DFT results

SevenNet-l3i5 (machine-learned potential) run on HfZrSbAs (space group P-3m1), neutral Sb interstitial, 32-atom cell, from the pure elements finished: ΔEf = 2.55 eV